Calculated properties

SnMg<sub>4</sub>Sb (P4/mmm), (101) slab, 7.8 Å film by DFT-PBEsol => density of states within about 0.2 eV of the Fermi level 0.244 states/eV per atom
Au3GaSn (P21/m) by DFT-PBEsol => density of states within about 0.2 eV of the Fermi level 0.349 states/eV per atom
InAu<sub>4</sub> (I4/m), (100) slab, 9.9 Å film by hybrid DFT (HSE06) => density of states within about 0.2 eV of the Fermi level 0.256 states/eV per atom
PtNbS<sub>2</sub>Se<sub>2</sub> (Pm) by optB88-vdW => density of states within about 0.2 eV of the Fermi level 0.530 states/eV per atom
ScCaSe<sub>2</sub>, (100)-oriented slab, about 8 Å thick ({110} on the underlying cubic axes), with Ba for the outermost Ca by DFT (r2SCAN) => density of states within about 0.2 eV of the Fermi level 0.531 states/eV per atom
La<sub>2</sub>CaTe<sub>3</sub> (P-3m1), (10-10) slab, 15.5 Å film by DFT-PBEsol => density of states within about 0.2 eV of the Fermi level 0.631 states/eV per atom
HfNb2Mo8 (C2/m), (001) surface, 13.7 Å film by DFT-PBEsol => density of states within about 0.2 eV of the Fermi level 0.828 states/eV per atom
MgSn2As2 (R-3m) by DFT-PBEsol => density of states within about 0.2 eV of the Fermi level 0.253 states/eV per atom
AgNi<sub>2</sub>Si, (110)-oriented slab, about 8 Å thick (on the ordered crystal's own axes), with Cu for the outermost Ag by SOGGA => density of states within about 0.2 eV of the Fermi level 0.461 states/eV per atom
Nb<sub>2</sub>FeS<sub>6</sub> (C2/m) by r²SCAN+rVV10 => density of states within about 0.2 eV of the Fermi level 0.188 states/eV per atom, spin polarisation near the Fermi level -17.17 %, largest spin moment on one atom 2.521 μB
Ni<sub>8</sub>Mo (I4/mmm) by r²SCAN-L => density of states within about 0.2 eV of the Fermi level 1.252 states/eV per atom
ZrVGe (I4/mmm), (001) surface, 7.2 Å film by vdW-DF-C09 => density of states within about 0.2 eV of the Fermi level 0.844 states/eV per atom
Zr3AlN (Cmcm), (110) surface, 6.4 Å film by hybrid DFT (HSE06) => density of states within about 0.2 eV of the Fermi level 0.740 states/eV per atom
hcp Co (P63/mmc), (0001) surface, 6.0 Å film by DFT (r2SCAN) => density of states within about 0.2 eV of the Fermi level 1.004 states/eV per atom, spin polarisation near the Fermi level -75.31 %, largest spin moment on one atom 1.988 μB, orbital moment of the most magnetic element 0.087 μB
ZnPd<sub>2</sub>CoSc<sub>4</sub> (R-3m) by AM05 => density of states within about 0.2 eV of the Fermi level 0.632 states/eV per atom
Co<sub>2</sub>NbTe<sub>3</sub> (P2<sub>1</sub>/m), atomically thin sheet, 1 layer by DFT (LDA) => density of states within about 0.2 eV of the Fermi level 0.865 states/eV per atom, largest spin moment on one atom 1.255 μB
VSi2O6 (C2/c), (001) surface, 10.0 Å film by DFT (r2SCAN) => density of states within about 0.2 eV of the Fermi level 0.200 states/eV per atom, spin polarisation near the Fermi level 100 %, largest spin moment on one atom 1.312 μB
TiTaAl4 (Cmcm), (010) surface, 12.2 Å film by SCAN+rVV10 (remark: doubtful) => density of states within about 0.2 eV of the Fermi level 0.394 states/eV per atom
TiAg4 (I4/m), (100) surface, 6.4 Å film by vdW-DF-cx => density of states within about 0.2 eV of the Fermi level 0.984 states/eV per atom
VCoS<sub>3</sub> (P2<sub>1</sub>/m), (100) slab, 17.5 Å film by DFT-PBEsol (remark: doubtful: the average over energy may be far from the value at the Fermi level itself, and can even change the other way) => density of states within about 0.2 eV of the Fermi level 0.598 states/eV per atom
Pd<sub>5</sub>V<sub>2</sub> (C2/c), (110) slab, 8.7 Å film by hybrid DFT (HSE06) => density of states within about 0.2 eV of the Fermi level 0.297 states/eV per atom, spin polarisation near the Fermi level 10.77 %, largest spin moment on one atom 2.286 μB
NiIr<sub>3</sub> (P4/mmm), (110) slab, 7.6 Å film by vdW-DF-cx => density of states within about 0.2 eV of the Fermi level 1.594 states/eV per atom
Rh<sub>3</sub>Zr<sub>2</sub>Hf, (001)-oriented slab, about 15 Å thick (on the ordered crystal's own axes), with Co for the outermost Rh by hybrid DFT (HSE06) => density of states within about 0.2 eV of the Fermi level 0.376 states/eV per atom
Co<sub>2</sub>SrSb<sub>2</sub> (I4/mmm) by DFT-PBEsol => density of states within about 0.2 eV of the Fermi level 0.580 states/eV per atom, spin polarisation near the Fermi level 5.05 %, shear modulus (Hill average) 39.36 GPa, Young's modulus (Hill average) 101.3 GPa, elastic constant C11 146.8 GPa, elastic constant C12 43.16 GPa
Cu<sub>2</sub>AgAu (Pmmm), (110) slab, 4.4 Å film by DFT-PBEsol => density of states within about 0.2 eV of the Fermi level 0.290 states/eV per atom
PdPt<sub>3</sub>Hf<sub>2</sub>, (110)-oriented slab, about 7 Å thick by DFT (r2SCAN) => density of states within about 0.2 eV of the Fermi level 0.417 states/eV per atom
ZnCuIrSr (R3m), (11-20) slab, 8.6 Å film by DFT-PBEsol => density of states within about 0.2 eV of the Fermi level 0.486 states/eV per atom
NiPtCo<sub>4</sub> (Pmm2), (110) slab, 6.2 Å film by DFT-PBEsol => density of states within about 0.2 eV of the Fermi level 1.180 states/eV per atom, spin polarisation near the Fermi level -72.03 %, largest spin moment on one atom 1.837 μB
TiIr8 (I4/mmm), (110) surface, 17.2 Å film by DFT (LDA) => density of states within about 0.2 eV of the Fermi level 1.145 states/eV per atom
ZrPtIn (F-43m), (110) surface, 11.2 Å film by DFT-PBEsol => density of states within about 0.2 eV of the Fermi level 1.135 states/eV per atom
WTaS<sub>4</sub> (Pmmn), atomically thin sheet, 2 layers by HSE06+D3(BJ) => density of states within about 0.2 eV of the Fermi level 0.268 states/eV per atom
VScB<sub>4</sub> (P6/mmm), (11-20) slab, 9.1 Å film by OFR2 => density of states within about 0.2 eV of the Fermi level 0.312 states/eV per atom